Q: What does DFT-r2SCAN give for CaB2O4(I)?
A: The heat of formation is -2.91 eV/atom.
Measurements on it find a formation enthalpy of -2077 kJ/mol (298 K).

Q: What does DFT-r2SCAN give for hafnium zirconium carbide (HfZrC2) in R-3m?
A: The heat of formation is -1.04 eV/atom.

Task: estimate the r2SCAN+rVV10 result for potassium strontium tin telluride (K2SrSnTe4) in I-42m.
Answer: heat of formation -1.11 eV/atom

Task: estimate the DFT-r2SCAN result for Ir2BeAl in Fm-3m.
Answer: heat of formation -0.82 eV/atom

Q: What does DFT-PBEsol give for Sc5Pd3 intermetallic in P63/mcm?
A: The heat of formation is -0.69 eV/atom.

Q: What does DFT-r2SCAN give for AgAu5Ga intermetallic in P4/mmm?
A: The heat of formation is -0.09 eV/atom.

Q: What does DFT-PBEsol give for Ba3LaIn4 intermetallic in P4/mmm?
A: The heat of formation is -0.44 eV/atom.

Task: estimate the r2SCAN+rVV10 result for BaP2F12 in P-4m2.
Answer: heat of formation -3.16 eV/atom

Task: estimate the rev-vdW-DF2 result for MoTeSe in P63mc.
Answer: heat of formation -0.45 eV/atom

Q: What does r2SCAN+rVV10 give for Y2Ni2In intermetallic in Cmmm?
A: The heat of formation is -0.53 eV/atom.

Q: What does DFT-r2SCAN give for gadolinium tungsten silicide (GdWSi) in P4/nmm?
A: The heat of formation is -0.46 eV/atom.

Task: estimate the DFT-PBEsol result for HfVB4 in P6/mmm.
Answer: heat of formation -0.90 eV/atom

Q: What does DFT-r2SCAN give for Ni2Be in I4/mmm?
A: The heat of formation is -0.28 eV/atom.

Q: What does DFT-r2SCAN give for La2MgRu2 in P4/mbm?
A: The heat of formation is -0.10 eV/atom.

Q: What does r2SCAN+rVV10 give for indium bismuth telluride (InBi2Te) in P4/mmm?
A: The heat of formation is -0.13 eV/atom.

Task: estimate the r2SCAN+U result for ScPO4 in Pnma.
Answer: heat of formation -3.21 eV/atom

Q: What does DFT-HSE06 give for AlMn8Ca8Si7O32 in P1?
A: The heat of formation is -2.79 eV/atom.

Q: What does HSE06+D3 give for TiSe15O32 in Cm?
A: The heat of formation is -0.79 eV/atom.

Task: estimate the r2SCAN+rVV10 result for ZrZnB4C16N16 in P-3m1.
Answer: heat of formation 0.16 eV/atom

Q: What does DFT-r2SCAN give for Zr3Ni2Ge3 in Cmcm?
A: The heat of formation is -0.83 eV/atom.

Task: estimate the r2SCAN+rVV10 result for CaMgAl in Imma.
Answer: heat of formation -0.21 eV/atom

Task: estimate the DFT-r2SCAN result for La3BiO6 in P21/m.
Answer: heat of formation -3.07 eV/atom

Task: estimate the r2SCAN+rVV10 result for Ga7AlBi8 intermetallic in F-43m.
Answer: heat of formation 0.01 eV/atom

Q: What does DFT-r2SCAN give for LaAu2In3 intermetallic in C2/m?
A: The heat of formation is -0.59 eV/atom.